Formula	Symmetry	Case	Functional	Remark	Result
NbMoS2Se2	Imm2	N substituting for S (next to 3 Nb), 1 in 8	HSE06+D3(BJ)	-	DOS near EF (about ±0.4 eV) 0.197 states/eV per atom
Sb6 Ti6 Zr1	P6/mmm, hexagonal	-	PET-MAD-S 1.6 (machine-learned potential)	-	mean atomic volume 19.9 Å³/atom
Mo3 Se8 Ta1	Pmm2, orthorhombic	P_Se center (site 3 of 4), sublattice concentration 1/16	HSE06+D3(BJ)	doubtful: the cells may differ in a second way, such as a distortion that only some of them made, so their differences needn't come from the stated change	substitution energy E_sub 1.36 eV
Ba4 Ga2 O1	P2₁/m, monoclinic	-	PBEsol	-	DOS near EF (about ±0.4 eV) 0.776 states/eV per atom
Cu2 La2 O5	Pbam, orthorhombic	Hf_Cu center, sublattice concentration 1/8	PBEsol	-	substitution energy E_sub -6.27 eV
Bi5 O12 Sc2 Y1	P1, triclinic	-	PBEsol	-	strong-absorption onset (α = 10 μm⁻¹) 2.986 eV; reflectivity at 589 nm 22.03 %; optical constant n at 589 nm 2.769; absorption index k at 589 nm 0.000; optical constant n at 193 nm 2.037; absorption index k at 193 nm 1.906
Ag2 Ba1 Ge1 S4 (001)	I222, orthorhombic	4.0 Å thick film	HSE12	-	theoretical lowest direct bandgap 3.516 eV
Hf3 S2 Se1 Te3	P31m, trigonal	isolated sheet, 2 ML	HSE06+D3(BJ)	-	theoretical band gap Eg 0.41 eV
Al1 Mg1 Pt2 (100)	I4/mmm, tetragonal	6.1 Å thick film	HSE03+SOC	doubtful: it includes the strain energy of another functional's geometry	E_surf 1.57 J/m²
W3MoSeTe7	P3m1	Bi substituting for Te (site 3 of 7), 1 in 21	HSE06	doubtful	total spin moment per cell 1 μB
CaNi2In2	I4/mmm	(100) surface, 8.6 Å film	r2SCAN	-	⟨dNN⟩ 2.545 angstrom; slab thickness d between the centres of the outermost atoms 6.801 angstrom; shortest interatomic distance 2.229 angstrom
Ag1 Cu9 (110)	P4/mmm, tetragonal	7.3 Å thick film	LDA	doubtful: it includes the strain energy of another functional's geometry	E_surf 2.12 J/m²